Simulation summary

Formula  Symmetry  Functional  Result
Ni4ZnSn  C2/m  DFT (r2SCAN)  density of states at the Fermi energy including spin-orbit interaction 0.62 per eV per atom
Sc2CoSn2  Ibam  DFT (r2SCAN)  density of states at the Fermi energy including spin-orbit interaction 0.48 per eV per atom
AgGe2Te4  P-42m  r2SCAN+rVV10  density of states at the Fermi energy including spin-orbit interaction 0.44 per eV per atom
HfTi5Fe6  Cmmm  DFT (r2SCAN)  density of states at the Fermi energy including spin-orbit interaction 0.17 per eV per atom; SOC-corrected cohesive energy 4.93 eV atom⁻¹
TiPdAuIn  F-43m  DFT (r2SCAN)  density of states at the Fermi energy including spin-orbit interaction 0.57 per eV per atom
Y2Pt4InSn3  P-4m2  DFT (r2SCAN)  density of states at the Fermi energy including spin-orbit interaction 0.48 per eV per atom
MnPt5Cu4  Pmma  DFT (r2SCAN)  density of states at the Fermi energy including spin-orbit interaction 0.53 per eV per atom; SOC-corrected cohesive energy 4.69 eV atom⁻¹
Nb3PtC  Cmcm  DFT (r2SCAN)  density of states at the Fermi energy including spin-orbit interaction 0.70 per eV per atom; SOC-corrected cohesive energy 6.96 eV atom⁻¹
La3Cu4Sn4  Immm  DFT (r2SCAN)  density of states at the Fermi energy including spin-orbit interaction 0.25 per eV per atom
Ag6Ga2Sn  C2/c  DFT (r2SCAN)  density of states at the Fermi energy including spin-orbit interaction 0.26 per eV per atom
Cs2DyNp3O12  R-3m  DFT (r2SCAN)  density of states at the Fermi energy including spin-orbit interaction 0.69 per eV per atom
HfNbRh6  P-6m2  DFT (r2SCAN)  density of states at the Fermi energy including spin-orbit interaction 0.85 per eV per atom; SOC-corrected cohesive energy 6.14 eV atom⁻¹
LiPb2OsO6  I4/m  DFT (r2SCAN)  density of states at the Fermi energy including spin-orbit interaction 0.21 per eV per atom
HfPdIn  P-62c  DFT (r2SCAN)  density of states at the Fermi energy including spin-orbit interaction 0.35 per eV per atom
ScHf5Co6  Immm  DFT (r2SCAN)  density of states at the Fermi energy including spin-orbit interaction 0.37 per eV per atom; SOC-corrected cohesive energy 5.58 eV atom⁻¹
ordered Mg0.5Zn0.5Pt  P4/mmm  DFT (r2SCAN)  density of states at the Fermi energy including spin-orbit interaction 0.22 per eV per atom; SOC-corrected cohesive energy 4.13 eV atom⁻¹
Ac3NiAl2O9  P-3m1  r2SCAN+U  density of states at the Fermi energy including spin-orbit interaction 0.12 per eV per atom
CaHfTiPt2  I-4m2  DFT (r2SCAN)  density of states at the Fermi energy including spin-orbit interaction 0.45 per eV per atom; SOC-corrected cohesive energy 5.51 eV atom⁻¹
LaPt2Ga  Pnma  DFT (r2SCAN)  density of states at the Fermi energy including spin-orbit interaction 0.38 per eV per atom
Hf6MoSb2  P-62m  DFT (r2SCAN)  density of states at the Fermi energy including spin-orbit interaction 0.57 per eV per atom
NbW6Mo5  Immm  DFT (r2SCAN)  density of states at the Fermi energy including spin-orbit interaction 0.41 per eV per atom
Tl2CuCrSe4  C2/c  r2SCAN+rVV10  density of states at the Fermi energy including spin-orbit interaction 0.27 per eV per atom
Cs2RhNp2Se6  P-1  r2SCAN+rVV10  density of states at the Fermi energy including spin-orbit interaction 0.27 per eV per atom
Y2Pd9Sb  P4/mmm  DFT (r2SCAN)  density of states at the Fermi energy including spin-orbit interaction 0.17 per eV per atom